Calculated properties

We ran r2SCAN+rVV10 on Tl$_{2}$S (thallium(I) sulfide) [P6$_{3}$/mmc] and found that its magnetic moment per atom is 0.00 μB/atom. When AcGeTe6 [Cm] is calculated with r2SCAN+D4, the mass density is 6.78 g/cm3, the decomposition energy (negative if stable) is 93 meV atom⁻¹ and the density of states at the Fermi level is 0.31 per eV per atom. We ran r²SCAN on C$_{3}$SnTi$_{4}$ [R-3m] and found that its mass density is 5.73 g/cm3, its decomposition energy (negative if stable) is 25 meV atom⁻¹, its cohesive energy per atom is 6.49 eV atom⁻¹ and its density of states at the Fermi level is 0.38 per eV per atom. When SrCaInN [Cmcm] is calculated with r2SCAN+rVV10, the magnetic moment per atom is 0.00 μB/atom.